Calculated properties

formula & symmetry & case & method & remark & result \\
\hline
F6 Ni1 Sn1 & R-3, #148 & - & HSE06 hybrid DFT & - & min. optical phonon freq. at Γ (imag. as negative) 97.30 cm⁻¹ \\
Zr3Ga & Pm-3m & - & HISS & - & V/N 20.6 Å³/atom \\
Ca1 Cd1 O2 & R-3m, #166 & - & DFT (PBEsol) & - & ΘD (elastic) 439.1 K \\
Ag3 Hf2 Ti1 Zr6 & Cmmm, #65 & biaxial ε∥ = +3%, (001) plane & r2SCAN meta-GGA & - & maximum first-shell bond length around titanium 3.226 Å; (001) out-of-plane strain -3.996 % \\
Ag2 In1 & Fd-3m, #227 & - & r2SCAN meta-GGA & - & theoretical band-gap energy 0.00 eV \\
C1 In1 Ti2 & R3m, #160 & - & LAK & - & average DOS within approximately ±0.2 eV of the Fermi level 0.284 states/eV per atom; Fermi velocity averaged over the Fermi surface 4.825 10⁵ m/s \\
C2 N2 Ti3 V1 & R-3m, #166 & - & DFT (PBEsol) & - & formation energy per atom -1.25 eV/atom \\
Al1 Cu1 Ga1 Ta1 & Pmmm, #47 & - & DFT (PBEsol) & - & bulk modulus 159 GPa \\
Cs1 Li2 P1 & R-3m, #166 & - & r2SCAN meta-GGA & - & directionally averaged hole effective mass (harmonic mean) 0.509 mₑ \\
Ca2 Ge1 Pd2 Ru2 Si3 & C2, #5 & - & AM05 & doubtful: it includes the strain energy of another functional's geometry & ΔE_mix vs. I-4m2 CaPdRuGe2 and I-4m2 CaPdRuSi2 -1.135 meV/atom \\
CaCl4 & P-1 & on the lattice of SrCl4 & DFT (PBEsol) & - & min. optical phonon freq. at Γ (imag. as negative) 35.44 cm⁻¹; mean high-frequency relative permittivity 3.512; isotropically averaged refractive index n(λ → ∞) 1.874 \\
Ge1 Ir1 Pt1 Si1 & Pmn21, #31 & - & HISS+SOC & - & V/N 14.9 Å³/atom \\